{"formula": "C12H14BiBr5N2", "sg": "#14", "xc": "r2SCAN shifted to the HSE06 gap + SOC", "direct absorption at 589 nm [per μm]": 12}
{"formula": "Au1 Sc2 Si3", "sg": "#69", "case": "197Au Mössbauer spectrum", "xc": "DFT-r2SCAN", "quadrupole splitting (Au) [mm/s]": 0.68, "field gradient Vzz (Au) [×10²¹ V/m²]": 6.38, "field gradient's asymmetry (Au)": 0.23}
{"formula": "Au1 Pd3 Ta1", "sg": "#12", "xc": "DFT-r2SCAN", "field gradient Vzz (Au) [×10²¹ V/m²]": -8.43, "field gradient's asymmetry (Au)": 0.76}
{"formula": "low quartz (silica)", "case": "C_O-Al_Si associate", "xc": "DFT-HSE06", "remark": "Al_Si–C_O(-1) is lower with its parts further apart", "net spin moment (charge -1) [μB]": 2}
{"formula": "Ba3V2O8", "sg": "R-3m", "case": "La on Ba's site, site 6c at 0 0 0.21, in the growth that favours it most", "xc": "r2SCAN with HSE06 band edges", "remark": "further charges may be stable", "formation energy with Fermi level at valence band top (charge +1) [eV]": -3.26, "formation energy with Fermi level at valence band top (charge 0) [eV]": 0.96}
{"formula": "O24 P6 Sn3 W1", "sg": "#146", "case": "temp. 300 K", "xc": "DFT-r2SCAN", "frequency below which heat is carried in 100 nm grains (90%) [cm-1]": 231}
{"formula": "I5 Rb6", "sg": "#12", "xc": "DFT-HSE06", "calculated least direct gap [eV]": 0.82, "calculated band gap with spin-orbit coupling [eV]": 0.63}
{"formula": "NaV4O10", "sg": "P-1", "xc": "r2SCAN+U shifted to the HSE06 gap", "calculated onset above band gap [eV]": 0.06, "onset of direct absorption at 10 per μm [eV]": 1.90, "direct absorption at 589 nm [per μm]": 3.2, "efficiency of an ideal solar cell 0.5 μm thick by direct absorption [%]": 17.0}